Calculated properties

| compound | space group | functional | result |
|---|---|---|---|
| intermetallic Fe3Pt | Cmcm, orthorhombic | r²SCAN | mean Bader basin volume (Fe) 11.2 Å³; mean Bader basin volume (Pt) 18.4 Å³ |
| Ti2CoIr2CuIn2 | P-4m2 | r²SCAN | states at Fermi level with spin-orbit coupling 0.56 per eV per atom |
| sodium mercury neptunium chloride (NaHgNpCl6) | P312, trigonal | r2SCAN+rVV10 | electron density of states mass 0.73 m_e; effective density of conduction states at 300 K 1.6e+19 per cm³; distance to the next conduction band of its spin 0.93 eV; distance to the conduction bottom of the other spin 0.24 eV; hole mass 10 m_e; hole density of states mass 7.7 m_e |
| potassium lead nickel oxide (K2PbNiO4) | C2, monoclinic | r2SCAN+U | mean spins with what they induce (Ni) 2 μB |